Computed values

Calculations on the reaction HfI4 → HfI3* + I* on amorphous HfO2 with 6.7 OH per nm² (1.19 nm² cell, gas at 10 Pa) with transition-state theory on ωB97M-V//r²SCAN+rVV10 (remark: r2SCAN+rVV10 missed its lab check on sticking probabilities; one patch of a glass that a learned potential made; the product can fall back, so it assumes a further step that takes 1 s) yield a lg(r_net / s⁻¹) per site, competing pathways excluded, T = 150 °C of -5.7, a lg(r_net / s⁻¹) per site, competing pathways excluded, T = 250 °C of -4.7, a lg(r_net / s⁻¹) per site, competing pathways excluded, T = 350 °C of -4.0 and a lg(r_net / s⁻¹) per site, competing pathways excluded, T = 450 °C of -3.5.
With RPBE on rescaled PBEsol geometries, we obtain for (0001) cleavage through a layer of substitutional Al on Co sites in hexagonal cobalt (Co) in No. 194 (4.78 Al per nm² or 1 per 4 primitive cells of the plane, neutral cell, cut between atomic planes 1.98 Å apart) (remark: the same calculation in PBEsol missed its lab check) a change in relaxed work of separation per Al atom (bulk-to-surface segregation energy, negative if embrittling) of -0.45 eV and a relative change in relaxed work of separation with respect to the pure crystal of -8.7 %.
With r²SCAN+rVV10, we obtain for layered hexagonal (held flat) GaN with Y on 16.7% of the cation sites (clamped to the wurtzite phase's (0001) plane at +2% biaxial strain, one quasi-random Ga40Y8N48 cell) a mean Bader charge on Ga atoms of 1.66 e, a mean Bader charge on Y atoms of 1.99 e and a mean Bader charge on N atoms of -1.72 e.
Calculations on a primary knock-on magnesium atom in cubic magnesium oxide (MgO) in No. 225 (bonded to 6 O, 184-atom cell at 0 K, kicked about 3° off [211], 37° from pointing at a bonded neighbour, on a line that passes 1.1 Å from the O atom 3.5 Å ahead, one trajectory after a recoil of 56.3 eV) with r²SCAN molecular dynamics yield an E_kin of the PKA at 385.67 fs of 0.19 eV.
With r²SCAN+rVV10, we obtain for Ge:ZrO₂ (monoclinic P21/c, 12.5% cation substitution, dopants clustered on adjacent sites) (stress-free, Zr28Ge4O64 cell) (remark: the monoclinic phase is strongly distorted) a mass density of 5.830 g/cc and an effective polar-mode frequency of 338 cm^-1.
Calculations on Pbca HfO₂ with 6.25% Sn cation-site substitution and 3.12% uncompensated O-site vacancies (stress-free, one quasi-random Hf30Sn2O62 cell) with r²SCAN+rVV10 (remark: not checked against measurements) yield a calculated band gap Eg (counting any defect levels) of 3.10 eV.
With r²SCAN+rVV10//rev-vdW-DF2, we obtain for the reaction Ni(CO)4* → Ni(CO)3* + CO* on Al/Ni-terminated NiAl(110) precovered with 6.4 CO per nm² (0.94 nm² cell) (remark: the same calculation in rev-vdW-DF2 missed its lab check on clean surfaces' barriers; it binds differently on the clean surface) a ΔEa,app (covered − clean), with gas-phase reference states of 0.36 eV.
With transition-state theory on rev-vdW-DF2//r²SCAN+rVV10, we obtain for the reaction O-H* + Ru(EtCp)2 → O-Ru(EtCp)* + EtCpH (Ru(EtCp)2 = bis(ethylcyclopentadienyl)ruthenium) at a full inhibitor layer of (dimethylamino)trimethylsilane (bound by SiMe3(NMe2) + H* → SiC3H9* + C2H7N; 2.7 per nm²), less one molecule per cell, on a-Al₂O₃ with a surface OH coverage of 7.2 per nm² (1.11 nm² cell, gas at 10 Pa) (remark: not checked against measurements; an unconfirmed saddle; one patch of a glass that a learned potential made; the slab has a lower form; with estimated vibrations) an Arrhenius activation energy Ea with the adsorbed state as initial state, T = 250 °C of 2.82 eV, a log k (base 10, k in s⁻¹) for the surface reaction from the adsorbed state at 250 °C of -15.3, a log10 of the reverse rate constant in s⁻¹ at 250 °C of 1.5 and a log10 of the probability of reaction per gas-surface collision at 250 °C of -26.6.